Calculated properties

crystal & space group & theory & average volume per atom [Å^3/atom] \\
\hline
Sc3Mg2Ru & P4/mmm & r2SCAN meta-GGA & 21.2 \\
ordered Mg₀.₅Hg₀.₅Cl₂ & C2/m & r²SCAN+rVV10 & 23.9 \\